DFT results

formula  symmetry  system  functional  remark  result
reaction AlH3(N(CH3)3)* → AlH2(N(CH3)3)* + H* on Al-terminated RuAl(100) precovered with 22.3 Ru per nm²  -  1.07 nm² cell  RPBE//rev-vdW-DF2  the layer is metastable  transition-state energy relative to the gas-phase reactant -4.32 eV; transition-state destabilisation relative to the clean surface, both energies referenced to the gas (positive = less stable) -3.88 eV
Mn(CO)5H(cr)  -  molecular crystal, space group C2/c, 4 formula units per primitive cell  r²SCAN-D4//rev-vdW-DF2  the same calculation in rev-vdW-DF2 missed its lab check on differences between like compounds; melting and decomposition are ignored; this method overstates metal-organics' vapor pressures, on average over tenfold  log10 of the vapor pressure in Pa at -100 °C -2.3; log10 of the vapor pressure in Pa at -50 °C 1.6; log10 of the vapor pressure in Pa at 0 °C 4.1; log10 of the vapor pressure in Pa at 25 °C 5.0; temperature giving 1 Torr saturation vapor pressure over the solid 232 K
Si  -  Se-S pair (SeSi–SSi), charge 0, atom: S with 3 Si at 2.30 Å, part of the defect  r²SCAN ΔSCF  such values missed their lab check, which had only other elements; one k-point can split like atoms by about 0.3 eV; less sure, as charge may have moved towards the hole  S 2p BE shift referenced to the sulfur-on-silicon defect with charge 0 -0.54 eV; final-state contribution to the S 2p core-level shift relative to S on the Si site in charge state 0 0.20 eV
reaction Hf(CH3NCH2)(N(CH3)2)* → Hf(N(CH3)2)* + CH3NCH2* on Hf/N-terminated HfN(100)  -  -  optB88-vdW//rev-vdW-DF2  this method puts whole depositions too far uphill; the program warned about an electronic state  ΔE$_{r}$ (each adsorbed species calculated separately) 1.30 eV
free-standing HfO$_{2}$ slab (parent phase: tetragonal P42/nmc, orientation: (001), cation layers: 6)  -  indexed on a 3.6 × 3.6 × 5.2 Å cell, with 1 H2O taken up on each face per 25 Å² cell  r²SCAN+rVV10  not checked against measurements; the film left that phase as it relaxed, and what it became depends on the search  effective coordination number (ECN) in cation layer 1 from the surface, top and bottom averaged 6.2; effective coordination number (ECN) in cation layer 2 from the surface, top and bottom averaged 6.6; effective coordination number (ECN) in cation layer 3 from the surface, top and bottom averaged 6.8
Au2 La1 Si2  I4/mmm  r2SCAN structure  r²SCAN+SOC + Boltzmann transport with a constant mean free path  the same calculation in r2SCAN missed its lab check  ordinary R$_{H}$ at 295 K (H ∥ a, low-field limit, negative if electron-like) 4.28 ×10⁻¹⁰ m³/C; low-field ordinary R$_{H}$ (295 K, H ∥ c) 2.07 ×10⁻¹⁰ m³/C; orientationally averaged weak-field ordinary Hall coefficient at 295 K 3.55 ×10⁻¹⁰ m³/C
aqueous Zr–N bond cleavage by H$_{2}$O$_{2}$ (O–O bond intact) in the Zr(OH)$_{3}$-NHZr(OH)$_{3}$ cluster model of an oxidized zirconium nitride surface  -  3 further explicit waters, etchant at 1 mol/L, a path on which the metal first binds the new group  ωB97M-V/C-PCM//B3LYP-D4  this method missed its lab check; the metal has fewer neighbors than in many solids, so may react far more easily than its film; the metal may hold too few waters; ωB97M-V's barriers on metals are below measured ones; forms with a further bridge, which can be much lower, were left out  Δ‡G at 25 °C (greatest increase from the reactants or any preceding local minimum) 71.5 kJ mol⁻¹; log10 k (Eyring, per bond, k in s⁻¹, 25 °C, 1 M etchant) 0.3
one Mo adatom on H-terminated Ru(0001) with H in every fcc hollow  -  including any reaction with the surface  GGA-PBEsol  the same calculation in r2SCAN+rVV10 missed its lab check; it reacts with the surface, and a lower structure may well be missing  adsorption energy relative to the isolated gas-phase atom (positive = exothermic) 4.54 eV
Al  Fm$\bar{3}$m  cleavage through a sheet of As on Al sites in the (111) plane, 3.63 As per nm² or 1 per 4 primitive cells of the plane, neutral cell, cut between atomic planes 2.30 Å apart  RPBE on rescaled r²SCAN geometries  not checked against measurements  W$_{sep}$(with As) − W$_{sep}$(pure) per As atom for rigid cleavage -0.48 eV; maximum traction under rigid separation (estimated at the r2SCAN peak-traction opening) 9.01 GPa; relative shift of the maximum traction from the pure-crystal value, estimated at the opening of maximum traction in r2SCAN -16.7 %
non-crystalline In–Ga–Zn oxide with [In]:[Ga]:[Zn] = 1:4:1  -  O atom (bonded to 4 Ga; 3.91 Å from the defect) at interstitial H (charge -1; as H on metal; nearest metals In at 1.9 Å, In at 2.0 Å, Zn at 2.8 Å, In at 2.9 Å and Ga at 3.2 Å)  LAK on r²SCAN geometries  such values missed their lab check; a learned potential made the glass; usually not the lowest form at this charge  NQCC C_Q for ¹⁷O 4.10 MHz
4H-SiC  P6$_{3}$mc  Re dopant on a C site (ReC), on the 2a site with 4 Si neighbours at a mean 1.89 Å  r²SCAN with HSE06 band edges  a further charge may be stable  highest stable defect charge state 3 e; lower limit of the stable charge states -1 e
O adatom on clean amorphous InGaZnO$_{4}$  -  coverage 0.86 per nm²  rev-vdW-DF2//r²SCAN+rVV10  not checked against measurements; one small patch, and a learned potential made the glass; a bond of the surface opens  E$_{ad}$ (negative values indicate attraction to the surface) -2.78 eV; adsorption energy relative to ½ O$_{2}$ 0.30 eV
the gas-phase dissociation Hf(OMe)4(AsH3) → Hf(OMe)3(AsH3) + OCH3  -  -  r²SCAN-D4//ωB97X-D3(BJ)  not checked against measurements  bond dissociation energy at 0 K 4.78 eV
clean CoSi$_{2}$(111) with the surface stacking sequence Si/Co/Si  -  Cl atom (bonded to Si and Co of the surface) of reacted SiH3Cl (split into SiH3 (on Co and Si) and Cl (on Co and Si)), coverage 0.91 per nm²  r²SCAN+rVV10  other products may be lower  Cl(adsorbate)-Si(surface) bond distance 2.19 angstrom; Cl(adsorbate)-Co(surface) bond distance 2.38 angstrom; perpendicular height above the outermost heavy atom of the adsorbate-free substrate 1.7 angstrom
interstitial F atom beneath the W(110) surface  -  1.8 F atoms/nm², most stable site 2.15 to 4.3 Å deep  rev-vdW-DF2  -  wavenumber ν̃ of the lowest of three localised fluorine vibrations in a static lattice 401 cm-1; F vib. freq. (fixed host, 2nd highest of 3 modes) 561 cm-1; frozen-host frequency of the hardest of the three vibrational modes of the fluorine atom 567 cm-1
Ta at the Ru(0001)/Si-terminated 3C-SiC(111) coincidence interface  -  one solute atom per 0.76 nm², matched at 4:3 surface cells, rotated by 30°, SiC strained by 1.4% and 1.4%  RPBE  not checked against measurements; an idealized interface, with no sites tried inside the SiC  solute segregation energy to the lowest-energy site from a substitutional site in bulk Ru (negative if bound) -0.83 eV
gaseous RuCpCl(CO)  -  name: carbonylchloro(cyclopentadienyl)ruthenium  ωB97M-V//ωB97X-D3(BJ)  not checked against measurements  IP_vert 8.15 eV; adiabatic ionisation energy 7.86 eV; electron affinity (vertical) 1.37 eV; EA_adiab 1.76 eV; anion vertical detachment energy 2.05 eV
β-Si$_{3}$N$_{4}$  -  O interstitial defect ($\mathrm{O_{i}}$), net spin 0 μB at charge 0 and 1 μB at charge -1  HISS  a lower electronic state was found; one charge is never the lowest (negative U); such barriers missed their lab check, and real ones can be far lower  E$_{b}$,p (classical, CC diagram, q = -1 before capture) 0.01 eV
a regular Si-Si bond near the interface of SiO2 on Si(001) (model 2)  -  1.9 Å into the Si from interface 1, at a site bonded to 2 O + 2 Si  HSE06 hybrid DFT  one site in one model; one charge is only metastable; this method missed its lab check  ε$_{vert}$(+2→+1) − E$_{V}$(Si) -0.03 eV; reorganisation energy released in charge state +1 after vertical charge transition from +2 0.13 eV; ε$_{vert}$(+1→+2) − E$_{V}$(Si) -0.26 eV; reorganisation energy released in charge state +2 after vertical charge transition from +1 0.10 eV; offset ΔQ of the potential energy minima in the configuration coordinate diagram, +2/+1 1.6 amu^½ Å
free-standing (100) film of 2 cation layers cut from body-centred tetragonal (P42/mnm) ZnO  -  indexed on a 5.5 × 5.5 × 3.3 Å cell, bare  HSE06 on r²SCAN+rVV10 geometries  this method missed its lab check; the k-mesh can miss a band edge  IE from the bulk valence band edge (two-face mean) 6.55 eV
gaseous ZrF2(OH)2  -  name: difluorodihydroxozirconium  CCSD(T)//ωB97X-D3(BJ)  not checked against measurements; the ion is at best metastable  anion vertical detachment energy 1.19 eV
reaction Mo(N(CH3)2)4* + H* → Mo(N(CH3)2)3* + HN(CH3)2* on Mo(321)  -  -  harmonic transition-state theory on r²SCAN+rVV10//rev-vdW-DF2  the same calculation in rev-vdW-DF2 missed its lab check on barriers; the barrier may be far too high, as the path may not begin at the reactant's lowest pose; only an estimate, as no saddle converged; further bonds break past the saddle  200 °C forward rate constant per site at unit coverages, log10(k/s⁻¹) 3.1; 300 °C forward rate constant per site at unit coverages, log10(k/s⁻¹) 4.7; 400 °C forward rate constant per site at unit coverages, log10(k/s⁻¹) 5.9; log10 of the backward rate constant in site⁻¹ s⁻¹ at 300 °C and unit coverages -4.2
bare Ru(0001) as against amorphous SiO$_{2}$ with 4.1 × 10¹⁴ OH/cm²  -  initial uptake of WCl5 with no inhibitor, precursor at 10 Pa  transition-state theory on optB88-vdW//r²SCAN+rVV10 (no better than guessing on published processes)  r2SCAN+rVV10 missed its lab check on sticking probabilities; first steps on ideal surfaces, not a film's selectivity; one patch of a glass that a learned potential made; the slab has a lower form; this approach missed its lab check on selectivity; uptake on Ru(0001) may be too high  log10 uptake rate on Ru(0001) minus log10 uptake rate on SiO$_{2}$ at 250 °C 0.1; log10 uptake rate on Ru(0001) minus log10 uptake rate on SiO$_{2}$ at 400 °C 0.7; log10 uptake rate on Ru(0001) minus log10 uptake rate on SiO$_{2}$ at 550 °C 1.2
the reaction CH3CH(CH3)N* → CH3C(CH3)N* + H* on Cu(111)  -  -  optB88-vdW//rev-vdW-DF2  the same calculation in rev-vdW-DF2 missed its lab check  energy barrier for the surface reaction from the adsorbed initial state 1.03 eV